Simulation summary

PBEsol gives Si: the Si(001) surface with 1 Br, 1 Cl, 1 Si and 1 H added, structure 9ee20c an E_rel (start = 0) of -0.15 eV.
PBEsol predicts that HfO2: monoclinic HfO2 with 1 Al and 1 N added, and 1 Hf and 2 O removed, in charge state −2, structure 74cc89 has an E_rel (start = 0) of 0.38 eV.